Simulation summary

crystal & theory & remark & base-10 logarithm of the forward reaction rate constant in s⁻¹ at 200 °C & base-10 logarithm of the forward reaction rate constant in s⁻¹ at 300 °C & base-10 logarithm of the forward reaction rate constant in s⁻¹ at 400 °C & log10 of the site-normalized backward rate constant in s⁻¹ at unit coverages, 300 °C \\
\hline
conversion of the ring substituent C(C)(CH$_2$) to C(C)(CH) in adsorbed cyclo[C(C(C)(CH$_2$))CCC(CH$_3$)(O)CHCH], with release of H* onto Ru(10$\bar{1}$1) & harmonic transition-state theory on r²SCAN+rVV10//rev-vdW-DF2 & the same calculation in rev-vdW-DF2 missed its lab check on barriers & 6.7 & 7.9 & 8.7 & 6.6 \\
CHCHO(ads) → C$_2$H$_2$(ads) + O(ads) on the Ir(211) surface & harmonic transition-state theory on optB88-vdW//rev-vdW-DF2 & the same calculation in rev-vdW-DF2 missed its lab check on barriers & 1.8 & 3.6 & 5.0 & -1.3 \\